Calculated properties

compound & symmetry & functional & Vzz at the N nucleus [×10²¹ V/m²] & (Vxx − Vyy)/Vzz at the N site & size of the N NMR quadrupolar coupling CQ [MHz] & frequency of the uppermost N NQR line [MHz] & Vzz at the Fe nucleus [×10²¹ V/m²] & (Vxx − Vyy)/Vzz at the Fe site \\
\hline
C12H7FeNO3S3 & P21 & r2SCAN+rVV10 & 3.34 & 0.58 & 1.65 & 1.48 & 6.78 & 0.47 \\